Crystal  Symmetry  Case  Functional  Remark  Result
Mg4PbP2As2  P4/mmm  -  r2SCAN  -  near-Fermi-level density of states (DOS, window half-width ≈ 0.4 eV) 0.481 states/eV per atom
AuCu2 intermetallic  P63/mmc  -  PBEsol  -  near-Fermi-level density of states (DOS, window half-width ≈ 0.4 eV) 0.325 states/eV per atom
GaB2As2Sb  Cm  neutral arsenic vacancy defect, supercell size: 30 atoms  r2SCAN+SOC  doubtful: a label or description may not fit the structure that was computed  near-Fermi-level density of states (DOS, window half-width ≈ 0.4 eV) 0.142 states/eV per atom
ScAgZn2 intermetallic  Fm-3m  -  optB88-vdW  -  near-Fermi-level density of states (DOS, window half-width ≈ 0.4 eV) 0.401 states/eV per atom
Fe3Co2Ni3 intermetallic  P4mm  -  vdW-DF-cx  -  near-Fermi-level density of states (DOS, window half-width ≈ 0.4 eV) 1.185 states/eV per atom; degree of spin polarisation around EF -40.31 %; largest on-site spin moment 2.480 μ_B
V5B2C  I4/mcm  titanium atom occupying a vanadium lattice site (8-fold site), 5% Ti doping  PBEsol  -  near-Fermi-level density of states (DOS, window half-width ≈ 0.4 eV) 0.531 states/eV per atom
Sc6Sb2P  P-62m  In substituting for Sb, 16.7% In  r2SCAN  -  near-Fermi-level density of states (DOS, window half-width ≈ 0.4 eV) 1.089 states/eV per atom
La2Ni3CuAs4  P-4m2  -  HSE06  -  near-Fermi-level density of states (DOS, window half-width ≈ 0.4 eV) 0.274 states/eV per atom
TaNb2W4Mo intermetallic  Pmmm  zirconium atom occupying a niobium lattice site, 1-in-8 replacement  HISS  -  near-Fermi-level density of states (DOS, window half-width ≈ 0.4 eV) 0.500 states/eV per atom
Si8C7Ge  Pmm2  -  SCAN+rVV10  -  near-Fermi-level density of states (DOS, window half-width ≈ 0.4 eV) 0.062 states/eV per atom
hafnium nickel silicide (Hf4NiSi)  P4/mcc  copper atom occupying a nickel lattice site, 1-in-4 replacement  r2SCAN  -  near-Fermi-level density of states (DOS, window half-width ≈ 0.4 eV) 0.898 states/eV per atom
YSc3Zn8 intermetallic  P3m1  neutral scandium vacancy defect (next to 1 Sc, 3 Y and 12 Zn), supercell size: 36 atoms  PBEsol  -  near-Fermi-level density of states (DOS, window half-width ≈ 0.4 eV) 0.747 states/eV per atom
platinum bismuth telluride (Pt2BiTe3)  P-3m1  antimony atom occupying a bismuth lattice site, 1-in-6 replacement  r2SCAN+D3(BJ)+SOC  -  near-Fermi-level density of states (DOS, window half-width ≈ 0.4 eV) 0.355 states/eV per atom
tantalum molybdenum carbide (Ta2Mo2C3)  P-1  neutral tantalum vacancy defect, supercell size: 28 atoms  HSE06  -  near-Fermi-level density of states (DOS, window half-width ≈ 0.4 eV) 0.279 states/eV per atom
cobalt zinc germanide (Co2ZnGe)  P4/mmm  -  PBEsol  -  near-Fermi-level density of states (DOS, window half-width ≈ 0.4 eV) 0.608 states/eV per atom
titanium hafnium niobium carbide (TiHf2NbC4)  R3m  neutral carbon vacancy defect (next to 6 Hf), supercell size: 32 atoms  r2SCAN+SOC  -  near-Fermi-level density of states (DOS, window half-width ≈ 0.4 eV) 0.228 states/eV per atom
Mg3Ir2PtIn3 intermetallic  P-62m  neutral antisite platinum on the iridium sublattice, supercell size: 27 atoms  HISS  -  near-Fermi-level density of states (DOS, window half-width ≈ 0.4 eV) 0.316 states/eV per atom
B2 RuAl  Pm-3m  lithium atom occupying an aluminum lattice site, 1-in-16 replacement  r2SCAN  -  near-Fermi-level density of states (DOS, window half-width ≈ 0.4 eV) 0.794 states/eV per atom
PtAu2Zn intermetallic  P4mm  aluminum atom occupying a zinc lattice site, 25% Al doping  LDA  -  near-Fermi-level density of states (DOS, window half-width ≈ 0.4 eV) 0.301 states/eV per atom
B2 IrAl  Pm-3m  cobalt atom occupying an iridium lattice site, 1-in-16 replacement  revTPSS  -  near-Fermi-level density of states (DOS, window half-width ≈ 0.4 eV) 0.218 states/eV per atom; degree of spin polarisation around EF 24.33 %; cell spin magnetic moment 1.386 μ_B; largest on-site spin moment 1.056 μ_B
Ni2Ge  P-62m  -  LDA  -  near-Fermi-level density of states (DOS, window half-width ≈ 0.4 eV) 0.473 states/eV per atom
Sc3ZnGa2  P4/mmm  Si substituting for Ga, 1 in 8  HSE06  -  near-Fermi-level density of states (DOS, window half-width ≈ 0.4 eV) 0.396 states/eV per atom
Nb2Co3Ag intermetallic  Ama2  -  HSE06  -  near-Fermi-level density of states (DOS, window half-width ≈ 0.4 eV) 0.654 states/eV per atom
YPd5Al intermetallic  P4/mmm  silver atom occupying a palladium lattice site (12-fold site), 1-in-20 replacement  AM05  -  near-Fermi-level density of states (DOS, window half-width ≈ 0.4 eV) 0.310 states/eV per atom
ZrZnInAl intermetallic  Pmmm  neutral indium vacancy defect, supercell size: 32 atoms  r2SCAN  -  near-Fermi-level density of states (DOS, window half-width ≈ 0.4 eV) 0.283 states/eV per atom
Ge2Si3C5  -  sheet  r2SCAN  -  near-Fermi-level density of states (DOS, window half-width ≈ 0.4 eV) 0.107 states/eV per atom
Y2ScZn intermetallic  P4mm  -  PBEsol  -  near-Fermi-level density of states (DOS, window half-width ≈ 0.4 eV) 1.251 states/eV per atom
AgIn3 intermetallic  Pm-3m  magnesium atom occupying an indium lattice site (10-fold site), 1-in-18 replacement  MS0  doubtful  near-Fermi-level density of states (DOS, window half-width ≈ 0.4 eV) 0.394 states/eV per atom
ScZrCu10 intermetallic  Pmmm  -  HISS  -  near-Fermi-level density of states (DOS, window half-width ≈ 0.4 eV) 0.451 states/eV per atom
TiMnCu4Ga2 intermetallic  P4/mmm  tungsten atom occupying a titanium lattice site, 1-in-4 replacement  LDA  -  near-Fermi-level density of states (DOS, window half-width ≈ 0.4 eV) 0.406 states/eV per atom; degree of spin polarisation around EF 1.08 %; cell spin magnetic moment 15.53 μ_B; largest on-site spin moment 3.414 μ_B
beta-PdCu  -  -  LDA  -  near-Fermi-level density of states (DOS, window half-width ≈ 0.4 eV) 1.131 states/eV per atom
titanium tin oxide (Ti6Sn2O)  P-3m1  neutral interstitial tin, supercell size: 27 atoms  r2SCAN-L  -  near-Fermi-level density of states (DOS, window half-width ≈ 0.4 eV) 0.865 states/eV per atom